DFT results

Q: What does LAK on r2SCAN geometries give for an O atom (bonded to 1 In and 3 Zn at 1.96 to 2.13 Å) in a-InGaZnO₄ cooled at a rate of 3 × 10¹² K/s (pristine, quenched model 7) (remark: such values missed their lab check; a learned potential made the glass)?
A: The ¹⁷O quadrupole coupling constant (C_Q) is -1.98 MHz.